Calculated properties

With r2SCAN on HSE06 geometries, we obtain for the complex formed by Cr in an interstitial position and Zn at a substitutional site in diamond cubic elemental silicon (space group Fd-3m) (charge +1, spin 3/2, about C3v symmetry, nucleus: Si with 3 Si at 2.36 Å, 1 Zn at 2.55 Å and 1 Cr at 2.61 Å, 2.61 Å from the atom with the most spin, mean of 3 alike) (remark: may be spin-contaminated; the isotropic part lacks core polarization) an isotropic ²⁹Si hyperfine parameter A_iso of 22.7 MHz and a ²⁹Si anisotropic hyperfine parameter b (with A∥ = a + 2b) of 4.95 MHz.
With PBEsol on HSE06 geometries, we obtain for the complex formed by a Ga-for-Si substitution and a Be-for-Si substitution in 4H-carborundum (4H polytype, charge 0, spin 1/2, on the hexagonal site of Si and the hexagonal site of Si, about C1 symmetry, nucleus: Si with 4 C at 1.85 to 1.91 Å, 1.85 Å from the atom with the most spin) (remark: not fully relaxed; probably depends on the cell's size; the isotropic part lacks core polarization) an isotropic ²⁹Si hyperfine parameter A_iso of 5.93 MHz and a ²⁹Si anisotropic hyperfine parameter b (with A∥ = a + 2b) of -0.60 MHz.
Calculations on C on Si's site next to Mg on Si's site in β-Si3N4 (space group P63/m) (charge -1, spin 1/2, about C1 symmetry, nucleus: Si with 4 N at 1.70 to 1.74 Å, 1.7 Å from the atom with the most spin) with DD-PBE0 on HSE06 geometries (remark: the isotropic part lacks core polarization) yield an isotropic ²⁹Si hyperfine parameter A_iso of 28.3 MHz and a ²⁹Si anisotropic hyperfine parameter b (with A∥ = a + 2b) of -0.79 MHz.